formula, system, theory, mean distance from B to 3 N neighbours (for the defect's B) [Å], bond length C-N (at the defect) [Å]
β-Si3N4, "C incorporated on the N sublattice neighboring B incorporated on the Si sublattice, charge state +1, C1 symmetry", HSE06 at r2SCAN's lattice, 1.488, 1.539